Simulation summary

r2SCAN+rVV10 gives AlMe3 adsorbed on bare β-Si3N4(10-10) (coverage 0.76 per nm², reacted: split into AlCH3 (on N) and 2 × CH3 (on Si), 2 Al-C bonds opened) (remark: not checked against measurements) a reactive adsorption energy (against half a free Al2Me6 molecule) of -7.75 eV.